Simulation summary

When Rh substituting for Zr (Rh_Zr) in ordered Hf₀.₅Zr₀.₅O₂ in P1̄ (an ordered alloy) is calculated with HSE06 (remark: this charge state isn't settled), the distance between Rh and its nearest neighbor O in the -5 charge state is 1.96 angstrom and the off-center distance of the Rh dopant, charge state -5 is 1.32 angstrom. When Rh on Ba's site in rhombohedral BaTiO3 in R3m is calculated with DD-RSH-CAM, the distance between Rh and its nearest neighbor O in the 0 charge state is 1.99 angstrom, the off-center distance of the Rh dopant, charge state 0 is 1.40 angstrom, the distance between Rh and its nearest neighbor O in the -1 charge state is 2.06 angstrom and the off-center distance of the Rh dopant, charge state -1 is 1.63 angstrom. When Rh substituting for Ge (Rh_Ge) in quartz-type germanium dioxide is calculated with r2SCAN, the distance between Rh and its nearest neighbor O in the -3 charge state is 1.93 angstrom and the off-center distance of the Rh dopant, charge state -3 is 0.65 angstrom.